r2SCAN+D3(BJ)-ATM+SOC predicts that AlW₄ (I4/m) has an average DOS within approximately ±0.2 eV of the Fermi level of 0.466 states/eV per atom.
vdW-DF-C09 gives PdNO2F6 (Cmmm) an average DOS within approximately ±0.2 eV of the Fermi level of 0.700 states/eV per atom, a spin polarisation of the electronic states near the Fermi level of -45.61 % and a maximum atom-resolved spin moment of 0.313 Bohr magnetons.